DFT-r2SCAN run on Nb2InC (R-3m) finished: C 2p PDOS per atom integrated over occupied states = 3.1, occupied C 2p band center relative to the Fermi level = -4.80 eV
DFT-r2SCAN run on hexagonal Cu2SbTe (P-6m2) finished: Cu 3d PDOS per atom integrated over occupied states = 9.7, occupied Cu 3d band center relative to the Fermi level = -3.42 eV, Sb 5s PDOS per atom integrated over occupied states = 1.8, occupied Sb 5s band center relative to the Fermi level = -9.41 eV, Sb 5p PDOS per atom integrated over occupied states = 3.5, occupied Sb 5p band center relative to the Fermi level = -3.48 eV
r2SCAN+U run on Cs3CuZn2F9 (C2/m) finished: F 2p PDOS per atom integrated over occupied states = 5.8, occupied F 2p band center relative to the valence band maximum = -2.33 eV
DFT-r2SCAN run on tetragonal MnNi15Al4 (P4/mmm) finished: Mn 3d PDOS per atom integrated over occupied states = 5.7, occupied Mn 3d band center relative to the Fermi level = -2.58 eV, Ni 3d PDOS per atom integrated over occupied states = 8.8, occupied Ni 3d band center relative to the Fermi level = -2.08 eV, Al 3p PDOS per atom integrated over occupied states = 2.4, occupied Al 3p band center relative to the Fermi level = -4.35 eV
DFT-r2SCAN run on tetragonal Tl2ZrF6 (P4_2/mnm) finished: Tl 6s PDOS per atom integrated over occupied states = 1.9, occupied Tl 6s band center relative to the valence band maximum = -1.71 eV, Tl 6p PDOS per atom integrated over occupied states = 0.3, occupied Tl 6p band center relative to the valence band maximum = -3.12 eV, Zr 4d PDOS per atom integrated over occupied states = 1.5, occupied Zr 4d band center relative to the valence band maximum = -3.78 eV
DFT-r2SCAN run on orthorhombic Ti6Mn5Ga (Immm) finished: Ti 3d PDOS per atom integrated over occupied states = 2.9, occupied Ti 3d band center relative to the Fermi level = -1.71 eV, Mn 3d PDOS per atom integrated over occupied states = 5.9, occupied Mn 3d band center relative to the Fermi level = -2.03 eV, Ga 4s PDOS per atom integrated over occupied states = 1.3, occupied Ga 4s band center relative to the Fermi level = -7.01 eV
r2SCAN+rVV10 run on orthorhombic BaYPdSe3 (Pnma) finished: Ba 5p PDOS per atom integrated over occupied states = 6.0, occupied Ba 5p band center relative to the Fermi level = -13.11 eV, Y 4d PDOS per atom integrated over occupied states = 1.8, Pd 4d PDOS per atom integrated over occupied states = 9.2, occupied Pd 4d band center relative to the Fermi level = -2.59 eV, Se 4p PDOS per atom integrated over occupied states = 4.9
DFT-r2SCAN run on monoclinic Ba4Sr3Ca2 (C2/m) finished: Ba 5p PDOS per atom integrated over occupied states = 6.0, occupied Ba 5p band center relative to the Fermi level = -14.53 eV
DFT-r2SCAN run on orthorhombic Ba2Pd6BiP (Pmmn) finished: Bi 6p PDOS per atom integrated over occupied states = 3.8, occupied Bi 6p band center relative to the Fermi level = -2.82 eV, P 3p PDOS per atom integrated over occupied states = 3.7, occupied P 3p band center relative to the Fermi level = -4.63 eV
r2SCAN+rVV10 run on Rb2K3US6 (C2/m) finished: Rb 4p PDOS per atom integrated over occupied states = 6.0, occupied Rb 4p band center relative to the Fermi level = -9.81 eV, K 3p PDOS per atom integrated over occupied states = 6.0, occupied K 3p band center relative to the Fermi level = -12.97 eV, U 6d PDOS per atom integrated over occupied states = 2.9, U 5f PDOS per atom integrated over occupied states = 2.8
DFT-r2SCAN run on β-OsP4 (P-1) finished: Os 5d PDOS per atom integrated over occupied states = 7.2, occupied Os 5d band center relative to the valence band maximum = -2.57 eV, P 3p PDOS per atom integrated over occupied states = 3.4, occupied P 3p band center relative to the valence band maximum = -4.69 eV
DFT-r2SCAN run on Eu2Au6Al3 (R-3c) finished: Eu 5d PDOS per atom integrated over occupied states = 1.7, occupied Eu 5d band center relative to the Fermi level = -3.31 eV, Eu 4f PDOS per atom integrated over occupied states = 6.8, occupied Eu 4f band center relative to the Fermi level = -0.29 eV, Au 5d PDOS per atom integrated over occupied states = 9.6, occupied Au 5d band center relative to the Fermi level = -5.01 eV
DFT-r2SCAN run on hexagonal Sr3FeN3 (P6_3/m) finished: Fe 3d PDOS per atom integrated over occupied states = 6.2, occupied Fe 3d band center relative to the Fermi level = -4.03 eV, N 2p PDOS per atom integrated over occupied states = 4.5, occupied N 2p band center relative to the Fermi level = -3.65 eV
r2SCAN+rVV10 run on triclinic SrSb6S8I4 (P-1) finished: Sb 5s PDOS per atom integrated over occupied states = 1.8, occupied Sb 5s band center relative to the valence band maximum = -8.09 eV, Sb 5p PDOS per atom integrated over occupied states = 2.4, S 3p PDOS per atom integrated over occupied states = 4.6, occupied S 3p band center relative to the valence band maximum = -2.52 eV, I 5p PDOS per atom integrated over occupied states = 5.3
DFT-r2SCAN run on hexagonal Hf5In3B (P6_3/mcm) finished: B 2p PDOS per atom integrated over occupied states = 2.5, occupied B 2p band center relative to the Fermi level = -2.46 eV
r2SCAN+U run on tetragonal Sr2FeSbO6 (I4/m) finished: Fe 3d PDOS per atom integrated over occupied states = 5.6, occupied Fe 3d band center relative to the valence band maximum = -5.74 eV, Sb 5s PDOS per atom integrated over occupied states = 0.6, occupied Sb 5s band center relative to the valence band maximum = -8.27 eV, Sb 5p PDOS per atom integrated over occupied states = 1.0, occupied Sb 5p band center relative to the valence band maximum = -4.79 eV
DFT-r2SCAN run on La2Pt4AsP3 (P-4m2) finished: As 4s PDOS per atom integrated over occupied states = 1.6, occupied As 4s band center relative to the Fermi level = -11.76 eV, As 4p PDOS per atom integrated over occupied states = 3.4, occupied As 4p band center relative to the Fermi level = -4.72 eV, P 3p PDOS per atom integrated over occupied states = 3.5, occupied P 3p band center relative to the Fermi level = -4.73 eV
DFT-r2SCAN run on monoclinic MgMn2S4 (P2/m) finished: Mn 3d PDOS per atom integrated over occupied states = 5.3, occupied Mn 3d band center relative to the valence band maximum = -2.90 eV, S 3p PDOS per atom integrated over occupied states = 4.9, occupied S 3p band center relative to the valence band maximum = -2.59 eV
DFT-r2SCAN run on monoclinic ZrSiSb2 (Pm) finished: Zr 4d PDOS per atom integrated over occupied states = 3.2, occupied Zr 4d band center relative to the Fermi level = -2.73 eV, Si 3p PDOS per atom integrated over occupied states = 2.7, occupied Si 3p band center relative to the Fermi level = -4.16 eV, Sb 5s PDOS per atom integrated over occupied states = 1.6, occupied Sb 5s band center relative to the Fermi level = -9.67 eV
DFT-r2SCAN run on TiPt12Sn3 (P4/mmm) finished: Ti 3d PDOS per atom integrated over occupied states = 2.7, occupied Ti 3d band center relative to the Fermi level = -3.36 eV, Pt 5d PDOS per atom integrated over occupied states = 9.0, occupied Pt 5d band center relative to the Fermi level = -3.67 eV, Sn 5s PDOS per atom integrated over occupied states = 1.4, occupied Sn 5s band center relative to the Fermi level = -8.43 eV
DFT-r2SCAN run on CaAl2GeO6 (C2/c) finished: Al 3p PDOS per atom integrated over occupied states = 0.7, occupied Al 3p band center relative to the valence band maximum = -3.53 eV, Ge 4s PDOS per atom integrated over occupied states = 0.5, occupied Ge 4s band center relative to the valence band maximum = -7.48 eV, Ge 4p PDOS per atom integrated over occupied states = 1.0, occupied Ge 4p band center relative to the valence band maximum = -4.29 eV
DFT-r2SCAN run on tetragonal YPtGa2Al4 (P4/mmm) finished: Ga 4p PDOS per atom integrated over occupied states = 2.5, occupied Ga 4p band center relative to the Fermi level = -3.47 eV, Al 3p PDOS per atom integrated over occupied states = 2.1, occupied Al 3p band center relative to the Fermi level = -4.21 eV
r2SCAN+U run on triclinic Ni3Mn2Ti(PO4)6 (P1) finished: Ni 3d PDOS per atom integrated over occupied states = 8.1, occupied Ni 3d band center relative to the valence band maximum = -2.44 eV, Mn 3d PDOS per atom integrated over occupied states = 4.9, occupied Mn 3d band center relative to the valence band maximum = -3.88 eV, Ti 3d PDOS per atom integrated over occupied states = 1.9, occupied Ti 3d band center relative to the valence band maximum = -4.44 eV
r2SCAN+rVV10 run on monoclinic Cs3La2AcS6 (C2/m) finished: Ac 5f PDOS per atom integrated over occupied states = 0.5, occupied Ac 5f band center relative to the valence band maximum = -1.93 eV, S 3p PDOS per atom integrated over occupied states = 4.9, occupied S 3p band center relative to the valence band maximum = -0.84 eV
DFT-r2SCAN run on Ba5Sr3 (Cmmm) finished: Ba 5p PDOS per atom integrated over occupied states = 6.0, occupied Ba 5p band center relative to the Fermi level = -14.65 eV
DFT-r2SCAN run on Ca2MgZnN (P4/mmm) finished: Zn 3d PDOS per atom integrated over occupied states = 10, occupied Zn 3d band center relative to the Fermi level = -7.19 eV, N 2p PDOS per atom integrated over occupied states = 4.9, occupied N 2p band center relative to the Fermi level = -2.67 eV
DFT-r2SCAN run on orthorhombic Sc6Ni5Ga (Cmmm) finished: Ga 4p PDOS per atom integrated over occupied states = 2.8, occupied Ga 4p band center relative to the Fermi level = -2.50 eV
DFT-r2SCAN run on hexagonal Zr4SnN2S (P-6m2) finished: N 2p PDOS per atom integrated over occupied states = 4.0, occupied N 2p band center relative to the Fermi level = -5.56 eV, S 3p PDOS per atom integrated over occupied states = 4.6, occupied S 3p band center relative to the Fermi level = -5.60 eV
r2SCAN+U run on K2MgPu3O12 (P-1) finished: K 3p PDOS per atom integrated over occupied states = 6.0, occupied K 3p band center relative to the valence band maximum = -12.61 eV, Pu 6d PDOS per atom integrated over occupied states = 1.6, occupied Pu 6d band center relative to the valence band maximum = -3.65 eV, Pu 5f PDOS per atom integrated over occupied states = 4.7, occupied Pu 5f band center relative to the valence band maximum = -2.16 eV
r2SCAN+rVV10 run on monoclinic Y4Bi2AsS (P2/m) finished: Y 4d PDOS per atom integrated over occupied states = 2.0, Bi 6s PDOS per atom integrated over occupied states = 1.6, occupied Bi 6s band center relative to the Fermi level = -11.17 eV, Bi 6p PDOS per atom integrated over occupied states = 3.8, occupied Bi 6p band center relative to the Fermi level = -2.59 eV, As 4s PDOS per atom integrated over occupied states = 1.5
DFT-r2SCAN run on tetragonal Ni2MnIn (I4/mmm) finished: Ni 3d PDOS per atom integrated over occupied states = 8.9, occupied Ni 3d band center relative to the Fermi level = -2.19 eV, Mn 3d PDOS per atom integrated over occupied states = 5.6, occupied Mn 3d band center relative to the Fermi level = -3.06 eV, In 5s PDOS per atom integrated over occupied states = 1.3, occupied In 5s band center relative to the Fermi level = -6.94 eV
DFT-r2SCAN run on orthorhombic Sc2CuIn3 (Pmm2) finished: In 5p PDOS per atom integrated over occupied states = 2.5, occupied In 5p band center relative to the Fermi level = -3.00 eV